Computed values

Compound; Space group; Case; Theory; Remark; Result
amorphous indium gallium zinc oxide with an atomic ratio of In:Ga:Zn = 2:1:2; -; "Zn atom (with a share of the trapped electrons; neighbours O at 1.94, 1.98 and 2.21 Å; nearest metal In at 2.71 Å; 4.77 Å from the defect) at interstitial H (charge -1; as a hydroxyl; nearest metals In at 2.6 Å, Zn at 2.7 Å, In at 2.7 Å, In at 2.7 Å and In at 2.8 Å)"; LAK on r2SCAN geometries; "such values missed their lab check; a learned potential made the glass; it may ionize in a larger cell; metals trap two of the electrons, and in HSE06 such forms are almost never as stable as charge +1; includes a lasting rearrangement of the glass"; "⁶⁷Zn quadrupole coupling constant (C_Q) -23.9 MHz; asymmetry parameter of the nuclear quadrupole interaction 0.56"
tetragonal P42/nmc ZrO2 with Ga substituting 6.25% of the cation sites and charge-compensating vacancies on 1.56% of the O sites; -; on a (001) polar-phase template at -1% epitaxial strain, in its own energetically favored orientation, one Zr30Ga2O63 quasirandom configuration; DFT (LDA); not checked against measurements; "smallest pseudocubic lattice constant 4.957 Å; intermediate axis length of the pseudocubic unit cell 5.035 Å; longest pseudocubic lattice parameter 5.145 Å"
hydrogenated amorphous silicon carbonitride (a-SiCN:H, 39 at.% H, Si36N22C28H54 cell); -; reaction Si-H + HCl → Si-Cl + H2 of one molecule with one Si-H bond, single site chosen for low TS energy, bond length: 1.49 Å, attacked Si coordination: 1 H + 1 N + 2 C, leaving H coordination: 1 Si; PBE0-D3(BJ) on r2SCAN+rVV10 geometries; "barely checked against measurements; the glass is a bond-switching model; probably about 0.2 eV too low, to judge by coupled cluster on molecules"; "E(TS) − E(free molecule) − E(empty glass) 0.78 eV; barrier to reaction from the molecule's energetically most favourable state beside the bond 1.17 eV"
BH2OC(CF3)(CHC(CF3)(O)) adsorbed on Ir(111); -; -; RPBE//rev-vdW-DF2; "the same calculation in rev-vdW-DF2 missed its lab check; a bond is so stretched that an adsorbate may be little more than its pieces; some starts fell apart, so it may be short-lived"; "adsorbate binding energy (negative = attractive) 0.31 eV; formation energy referenced to gas-phase BH3, H2O, CH4, HF and H2 10.35 eV"
dried amorphous SiO2 surface with strained, exposed Si and a free OH density of 1.4 nm⁻²; -; "C atom (in C3H7O; bonded to H, O and 2 C) of reacted iPrOH (split into C3H7O (on Si) and H (on O)), surface coverage 0.69 nm⁻²"; r2SCAN on r2SCAN+rVV10 geometries; "one small patch, and a learned potential made the glass; the surface is metastable, as it has a lower form; other products may be lower"; "ground-state Bader charge of C 0.49 e; C Bader charge (core-hole state, incl. hole charge) -0.59 e; Bader electrons gained by the adsorbate upon core-hole creation (overestimates the charge transfer) 0.10"
O vacancy near the interface of SiO2 on Si(001) under 1.5% biaxial compression; -; 0.3 Å from interface 1 into the Si, bonded to 2 Si atoms; DFT-HSE06; one site in one model; "total spin magnetization in charge state 0 0.00 Bohr magnetons; shortest Si–Si internuclear distance across the vacancy with defect charge q = 0 2.54 Å"
Rh; Fm-3m, #225; Rh-site Ga impurity at the edge dislocation (b = 1/2⟨110⟩), dislocation with b = 1/2⟨110⟩ lying along ⟨112⟩ in the (111) slip plane, defect–image distance 9.3 Å along the line; RPBE on PBEsol geometries; the same calculation in r2SCAN missed its lab check in other metals; segregation energy to the dislocation, sign chosen so that positive means attraction 0.28 eV
gas-phase reaction between RuOF4 and NH3 yielding the addition product Ru(NH2)(OH)F4; -; -; PW6B95-D3(BJ)//ωB97X-D3(BJ); "not checked against measurements; spin-contaminated"; ΔH‡(298 K) relative to separated reactants on the singlet surface 137.1 kJ mol⁻¹
amorphous In-Ga-Zn oxide (In:Ga:Zn = 1:3:6); -; "Ga atom (bonded to 4 O; 3.20 Å from the defect) at interstitial H (charge -1; as a hydroxyl; nearest metals Ga at 2.4 Å, Zn at 2.5 Å, Zn at 2.6 Å, Zn at 2.7 Å and Ga at 2.9 Å)"; DFT-r2SCAN; "not checked against measurements; a learned potential made the glass; metals trap two of the electrons, and in HSE06 such forms are almost never as stable as charge +1; includes a lasting rearrangement of the glass; without the cell's charged background, about 0.2 eV higher per unit of positive charge; with the core hole its sign may differ"; "Ga 1s XPS binding energy shift (initial-state approximation) referenced to the mean of all Ga sites in the defect-free film 0.11 eV; defect-induced initial-state shift in the Ga 1s binding energy of the same atom 0.22 eV"
gas-phase reaction Pt(CH2CHCH2)2 → PtH(CH2CHCH2) + CH2CCH2; -; -; transition-state theory on ωB97M(2)//PBE0-D3(BJ) with Lindemann falloff; "the same calculation in ωB97M-V missed its lab check on main-group rates; the saddle lies below the separated products; a bond opens before this saddle, over an unknown barrier"; common logarithm of an upper bound to k in s⁻¹ at 300 °C, N2 bath gas at 100 Pa -6.2
intermediate formed when ScBr3 undergoes gas-phase ligand exchange with Zn(C2H5)2 to yield Sc(C2H5)Br2 and Zn(C2H5)Br; -; multiplicity 1, old and new bonds coexisting, off-pathway; ωB97M-V//ωB97X-D3(BJ); not checked against measurements; enthalpy at 298 K with respect to the infinitely separated reactants -129.3 kJ mol⁻¹
the gas-phase reaction TaMe5 + NH3 → TaMe4(NH2) + CH4; -; -; ωB97M-V//PBE0-D3(BJ); not checked against measurements; "reaction enthalpy at 298 K -112.0 kJ mol⁻¹; ΔG_rxn at 298 K and 1 bar -111 kJ mol⁻¹; ΔG_rxn at 500 K and 1 bar -110 kJ mol⁻¹; ΔG_rxn at 700 K and 1 bar -110 kJ mol⁻¹"
As2Se3; C2/m, #12; interstitial fluorine (F_i), Δμi = 0 for all elements, relative to the elemental phases; r2SCAN+rVV10 with HSE06 band edges; "a lower state may be missing; not checked against measurements"; "formation energy for EF in the middle of the band gap -1.85 eV; lowest-formation-energy charge state at midgap -1 e"
gas-phase dissociative electron attachment e⁻ + TaCl3(NMe2) → TaCl2(NMe2)⁻ + Cl; -; -; r2SCAN-D4//ωB97X-D3(BJ); "not checked against measurements; a ground state's spin is unsure"; thermochemical threshold at 0 K 3.92 eV
H-capped silicon (100)-(2×1) surface, one H on each atom of the dimers; -; reaction Ru(PhEt)(Et-chd) → Ru(PhEt)* + Et-chd (Ru(PhEt)(Et-chd) = (1-ethyl-1,4-cyclohexadiene)(ethylbenzene)ruthenium), 1.18 nm² of surface per supercell; HSE06-D3(BJ)//r2SCAN+rVV10; "not checked against measurements; other bonds change too"; ΔE, separated reactants → separated products -0.81 eV
gas-phase reaction Al(CH3)BrCl → AlCl + CH3Br; -; -; RPBE//PBE0-D3(BJ); the same calculation in ωB97M-V missed its lab check on main-group barriers; activation enthalpy of an individual reaction step at 298 K 366.9 kJ mol⁻¹
C; Fd-3m; vacancy of C, net spin 1 μB at charge +1 and 0 μB at charge 0; HISS; "the spin is unsure; may be a broken-symmetry spin state; such values missed their lab check"; "vertical photoluminescence energy for electron capture at charge +1 5.19 eV; optical ionization energy (vertical) for electron detrapping from charge 0 5.42 eV; Eem for hole capture at q = 0 (vertical, if radiative) 0.60 eV; E_opt (vertical), hole photoionization to the valence band from charge +1 0.83 eV"
gas-phase HI oxidative addition at the iridium center of [Ir(acac)(CO)2] affording [IrH(acac)I(CO)2]; -; acac: acetylacetonate; PBE0-D3(BJ)//ωB97X-D3(BJ); "the same calculation in ωB97M-V missed its lab check on transition metals' reaction enthalpies; the path may end in a higher isomer of the product"; enthalpy of reaction at 298 K -76.1 kJ mol⁻¹
ZnSe; -; substitutional gold impurity at the zinc site (AuZn), growth conditions chosen to minimise the dopant's formation energy, chemical potentials of 0 eV (Au) and -1.44 eV (Zn) referenced to the elements; r2SCAN with HSE06 band edges; "the defect may not keep this charge in a larger cell; not checked against measurements"; E_form at the VBM (q = +2) 1.60 eV
AlN(0001) with 0.75 F per top-layer Al atom; -; "surface Al atom (bonded to 3 N, and to Cl of the adsorbate; 1.7 Å below the adsorbate-free surface's top heavy atom; one of 2 alike) beside intact adsorbed HfCl4, surface coverage 1.00 nm⁻²"; r2SCAN+rVV10; "the slab has an unscreened polarization field; a bond of the surface opens"; "shortest Al–N bond length 1.87 Å; longest Al-N bond distance 1.90 Å; interatomic distance of the Al-Cl bond (substrate to adsorbate) 2.30 Å"
β-Ga2O3; -; substitutional fluorine impurity at the oxygen site paired with a substitutional nitrogen impurity at the oxygen site (FO–NO), lowest-energy configuration for each charge state; DD-r2SCAN; "the supercell may bias an open shell's anisotropy; not checked against measurements"; "linear strain dependence of the formation energy under in-plane biaxial tension on (001), defect charge +1, Fermi level pinned at the valence band edge -78 meV/%; strain sensitivity of the charged-state formation energy at the VBM, q = +1, uniaxial tensile stress along [100], signed per unit tensile strain -2 meV/%"
O vacancy with 2 added H atoms near the amorphous HfO2/amorphous InGa3Zn2O8 interface; -; 1.4 Å into the a-InGa3Zn2O8 from interface 1; DFT-HSE06; "one site in one model; shallow levels aren't counted; the passivant doesn't stay bonded at the defect; includes a wider rearrangement of the stack"; most stable charge state over the full EF range of the a-InGa3Zn2O8 bandgap 4 e
single F atom adsorbed on monolayer WSe2; -; -; HSE06+D3(BJ)//r2SCAN+rVV10; not checked against measurements; atomic adsorption energy with respect to the isolated atom (negative means binding) -1.264 eV
AlB2-type ScB2; -; -; LAK; not checked against measurements; "ρλ along the a axis at constant λ 10.2 ×10⁻¹⁶ Ω m²; resistivity–mean free path product for transport along c, constant-λ approximation 12.1 ×10⁻¹⁶ Ω m²; direction-averaged ρ₀λ product (constant mean free path approximation) 10.8 ×10⁻¹⁶ Ω m²"
monoclinic HfO2; P21/c; interstitial Mo, net spin 1 μB at charge +1 and 0 μB at charge 0; DFT-HSE06; "the spin is unsure; the host also self-traps holes; such values missed their lab check"; free-to-bound emission linewidth at 0 K (hole capture in charge state 0) 0.47 eV
clean Si-terminated MoSi2(112) surface (C11b); -; cleaved so that the top layer lies 0.67 Å above the next layer, (Si), 1×1 cell; PBEsol + Boltzmann transport; the same calculation in r2SCAN missed its lab check on pure metals; "non-specularity 1 − p of electron scattering (0 if specular) 0.763; resistivity increase due to surface scattering times film thickness, per surface, for thick films, averaged over the direction of current flow 84.72 μΩ cm nm; Δρ·d per surface, thick-film limit, I ∥ [11-1] 147.48 μΩ cm nm; Δρ·d per surface, thick-film limit, I ∥ [1-10] 22.88 μΩ cm nm; surface diffuseness 1 − p of the unrelaxed structure (0 = fully specular) 0.764; dρ/d(1/t) per surface in the thick-film limit for specularity parameter p = 0 111.00 μΩ cm nm"
an extra Sn atom in hydrogenated amorphous silicon nitride (SiN:H) with 20% H; -; charge 0, mean over cells' lowest sites; DFT-r2SCAN; "the glass is a bond-switching model; the guest binds to a flaw of the glass in some cells"; "Bader effective charge of Sn, positive for electron loss 1.10 e; total magnetic moment 0 Bohr magnetons"
the reaction Al(CH3)ClI* → AlClI* + CH3* on Al-terminated Al3Ta(110); -; -; harmonic transition-state theory on r2SCAN+rVV10//rev-vdW-DF2; "the same calculation in rev-vdW-DF2 missed its lab check on barriers; the saddle has no imaginary mode on a rigid slab"; "log10 k_fwd (s⁻¹) at 200 °C 4.7; log10 k_fwd (s⁻¹) at 300 °C 6.1; log10 k_fwd (s⁻¹) at 400 °C 7.0; log10(k_rev/s⁻¹) at 300 °C, per site at unit coverages 11.0; base-10 logarithm of the reactive sticking coefficient at 300 °C 0.0"
BaLiGe2; Pnma, #62; structure optimized with r2SCAN, axes chosen so that c > a > b; r2SCAN + Boltzmann transport with a constant mean free path; not checked against measurements; "three-axis average of the transverse orbital MR at a field-mean free path product of 100 T nm 0.69 %; three-axis average of the transverse orbital MR at a field-mean free path product of 1000 T nm 32 %; ordinary (orbital) longitudinal magnetoresistance averaged over three axes at a field–mean-free-path product of 100 T nm 0.47 %; ordinary (orbital) longitudinal magnetoresistance averaged over three axes at a field–mean-free-path product of 1000 T nm 17 %"
amorphous indium gallium zinc oxide with an atomic ratio of In:Ga:Zn = 1:2:1; -; "O atom (bonded to 1 In, 2 Ga and 1 Zn; to 1 In and 3 Zn without the defect; 2.81 Å from the defect) at interstitial H (charge -1; as a hydroxyl; nearest metals Ga at 2.5 Å, Ga at 2.6 Å, Ga at 2.6 Å, In at 2.7 Å and Ga at 3.4 Å)"; HSE06 on r2SCAN geometries; "such values missed their lab check; a learned potential made the glass; metals trap two of the electrons, and in HSE06 such forms are almost never as stable as charge +1; includes a lasting rearrangement of the glass"; C_Q(¹⁷O) -2.60 MHz
gaseous AuCl(CO); -; name: carbonylchlorogold; CCSD(T)//ωB97X-D3(BJ); not checked against measurements; "vertical ionisation energy (VIE) 10.42 eV; adiabatic ionization energy 10.39 eV; EA_v 0.38 eV; AEA 0.79 eV; anion vertical detachment energy 1.74 eV"
c-BN; -; substitutional carbon impurity at the nitrogen site (CN), charge 0, spin 1/2, about C3v symmetry, nucleus: B with 4 N at 1.56 to 1.57 Å, 2.91 Å from the atom with the most spin, mean of 3 alike; DFT-HSE06; -; "nuclear quadrupole coupling constant of ¹¹B 0.08 MHz; Voronoi spin population of the atom -0.002 electrons; integrated s spin density inside the atomic PAW sphere -0.001 electrons; p contribution to the site's PAW-sphere spin magnetisation -0.002 electrons"